First-principles data

Sr₂Ru₂NiIrAs₄ (space group C222, No. 21) (under biaxial strain of -2.4% in the (010) plane) was studied in HISS, where its calculated bandgap equals 0.00 eV.
K₂GaF₅ (space group P4/mmm, No. 123) was studied in r2SCANh, where its calculated bandgap equals 7.82 eV.
Cs₂K₂Cd₂Te₃Se (space group C2, No. 5) was studied in DD-RSH-CAM, where its calculated bandgap equals 1.95 eV.
Ti₄NiCu (space group P4/mmm, No. 123) was studied in DFT-LDA, where its calculated bandgap equals 0.00 eV.
Pt2Mo-type VNi2 (space group Immm) (-1.6% biaxial strain in the (010) plane) was studied in DFT (r2SCAN), where its calculated bandgap equals 0.00 eV.
HfIrCu (space group Cmcm, No. 63) was studied in DFT (r2SCAN), where its calculated bandgap equals 0.00 eV.
C₃IN (space group P2₁/m, No. 11) (under 1.5 GPa) was studied in rVV10, where its calculated bandgap equals 2.48 eV.
Within BEEF-vdW, SrAgO₂ (space group P4/mmm, No. 123) (ε_[001] = -0.8%, uniaxial) is found to have a calculated bandgap of 0.00 eV.
Within WC, CoGaF6 (space group R-3) is found to have a calculated bandgap of 0.00 eV.
Within hybrid DFT (HSE06), Au₂HgSiS₃Te (space group Cm, No. 8) is found to have a calculated bandgap of 1.05 eV.
Within r2SCAN+D3(BJ)-ATM, VGe₂ (space group I4/mmm, No. 139) (+3.6% shear, axes [001] and [110]) is found to have a calculated bandgap of 0.00 eV.
Within DFT (r2SCAN), RbGeP (space group R3m, No. 160) is found to have a calculated bandgap of 0.92 eV.
Ca₃STe₂ (space group P3̄m1, No. 164) was studied in hybrid DFT (HSE06), where its calculated bandgap equals 2.24 eV.
Within LC-ωPBE, sphalerite-type CdTe (under biaxial strain of -1% in the (111) plane) is found to have a calculated bandgap of 6.04 eV. Experimentally, unstrained CdTe (zinc blende, F-43m) has a band gap of 1.5 eV.
Hg4ZnS4Se (space group R3m) was studied in hybrid DFT (HSE06), where its calculated bandgap equals 0.65 eV.
Ag₄Al (space group Immm, No. 71) (under 10 GPa) was studied in DFT (PBEsol), where its calculated bandgap equals 0.00 eV.
Ga₃AsSb₂ (space group Cmc2₁, No. 36) was studied in DFT (r2SCAN), where its calculated bandgap equals 0.20 eV.
InGa₂AlSb₄ (space group Pmm2, No. 25) was studied in DFT (r2SCAN), where its calculated bandgap equals 0.54 eV.
Cd3HgSTe3 (space group Pm) was studied in DFT-LDA, where its calculated bandgap equals 0.00 eV.
Within DFT (r2SCAN), Al₄NPAs₂ (space group P4̄2m, No. 111) (under biaxial strain of -2% in the (001) plane) (remark: doubtful: the gap is so narrow that the bands may be crossed or inverted) is found to have a calculated bandgap of 0.12 eV.
Within DFT-LDA, CaAuCu (space group Imm2, No. 44) is found to have a calculated bandgap of 0.00 eV.
CsRb₃HFBr₂ (space group Pm, No. 6) was studied in DFT (r2SCAN), where its calculated bandgap equals 4.05 eV.
Within DFT-LDA, MgSc₂GeO₆ (space group P3̄m1, No. 164) (under biaxial strain of +1.6% in the (0001) plane) (remark: doubtful: the gap is so narrow that the bands may be crossed or inverted) is found to have a calculated bandgap of 0.09 eV.
Within PBEsol+SOC, SrCaMn4P4 (space group Cmmm) is found to have a calculated bandgap of 0.00 eV.
YHBrI (space group P6₃mc, No. 186) (under 2 GPa) was studied in r2SCAN+D3(BJ), where its calculated bandgap equals 3.44 eV.
Within DFT (r2SCAN), Sn₂Ge₃Se₂S₃ (space group Cm, No. 8) is found to have a calculated bandgap of 0.31 eV.
LiLu₂NbO₆ (space group R3, No. 146) (in the LiLa₂NbO₆ lattice) was studied in HSE12s, where its calculated bandgap equals 5.09 eV.
Within hybrid DFT (HSE06), BeZn2Te3 (space group Imm2) is found to have a calculated bandgap of 2.81 eV.
Ba₂AlTaO₆ (space group Fm3̄m, No. 225) was studied in DFT-LDA, where its calculated bandgap equals 3.63 eV.
Within hybrid DFT (HSE06), ScAgAu (space group I4mm) is found to have a calculated bandgap of 0.00 eV.
Pt₃TeSSe₄ (space group P3m1, No. 156) (under biaxial strain of +1% in the (0001) plane) was studied in DFT-LDA, where its calculated bandgap equals 0.00 eV.
InAlPSb (space group Pmm2) was studied in hybrid DFT (HSE06), where its calculated bandgap equals 0.88 eV.